PBE gives TaZn2 (P6_3/mmc) (biaxial ε∥ = +1%, (0001) plane) a unit cell dimension a of 5.111 Å, a c-axis length of 8.054 Å, a ρ_calc of 11.36 g/cc, an average nearest-neighbor distance of 2.621 Å, a shortest Ta nearest-neighbour distance of 2.914 Å and a largest Ta–ligand distance in the first coordination shell of 3.154 Å. In the lab, unstrained TaZn2 (MgZn2 type (C14), P63/mmc) shows a = 5.07, c = 8.21 Å.
SevenNet-l3i5 (machine-learned potential) predicts that MoCoNi2 (F-43m) has a lowest Γ-point phonon frequency excluding acoustic modes (imaginary reported as negative) of 114.3 cm⁻¹.
CHGNet 0.3.0 (machine-learned potential) predicts that GeCdZn4O6 (R3) has a Voigt–Reuss–Hill shear modulus of 20.77 GPa, a Hill Young's modulus EH of 57.63 GPa, an elastic modulus C11 of 115.2 GPa, an elastic modulus C12 of 74.69 GPa, an elastic modulus C13 of 57.93 GPa and an elastic modulus C33 of 158.3 GPa.
PBE gives Li2CuS2 (I-4) (remark: doubtful) a density of states within about 0.4 eV of the Fermi energy of 0.589 states/eV per atom.
PBEsol gives ordered GaP0.25Sb0.5As0.25 (Pm) a bulk modulus B of 61 GPa.
PBE gives ZnIn2HfO6 (R-3) (remark: doubtful) a harmonic mean of the directional hole effective masses of 1.397 m0.
PBEsol predicts that MgHf2O5 (Cmcm) (uniaxially strained by +2.25% along [001]) has a mean atomic volume of 13.2 Å³ per atom.
PBE gives Ge7Si (Amm2) a mean atomic volume of 23.5 Å³ per atom.
PBEsol gives ordered Pt2Ge0.25Si0.75 (Imm2) (P = 4 GPa) a density of states within about 0.4 eV of the Fermi energy of 0.357 states/eV per atom.
PBE gives AlGa3P3As (Cm) a ρ_calc of 3.897 g/cc, an average nearest-neighbor distance of 2.393 Å, a unit cell dimension a of 13.05 Å, a length of lattice vector b of 3.933 Å, a c-axis length of 6.814 Å and an angle β between the conventional lattice vectors a and c of 100.0 °.
PET-OMAD-S (machine-learned potential) predicts that Ru2NiGe2Si (P3m1) (P = 12 GPa) has a mean atomic volume of 12.2 Å³ per atom.
PBEsol predicts that ordered Ga1.5Al0.5O3 (Cm) has a ΔEf of -2.19 eV per atom.
optB86b-vdW gives an atomically thin sheet of SnTe a CBM depth below vacuum of 3.53 eV.
LDA (VWN) gives Co2FeAl (Fm-3m) a magnetic moment of 1.22 μB per atom. In experiments on it, the saturation moment per atom is 1.32 μB (L2_1, 4 K).
PBE predicts that Er4Mn7Si6 (Im-3m) has a mean atomic volume of 16.2 Å³ per atom.
TPSS gives CdSiN2 (P3m1) (lattice fixed to that of ZnSiN2) a calculated bandgap of 0.27 eV.